Computed values

InO2H (space group Pnnm) by r2SCAN shifted to the HSE06 gap => energy at which direct absorption first reaches 1 per micrometre 3.95 eV, calculated absorption onset relative to the band gap 0.27 eV, energy at which direct absorption first reaches 10 per micrometre 4.88 eV, direct absorption coefficient at 589 nm 0.00 per μm, ideal solar cell efficiency for a 0.5 μm thick absorber with direct absorption only 0.1 %
Nb4InAlC2 (space group P-6m2) by DFT (r2SCAN) => elastic modulus c11 313 GPa, elastic modulus c12 86.0 GPa, elastic modulus c13 122 GPa, elastic modulus c33 297 GPa, elastic modulus c44 127 GPa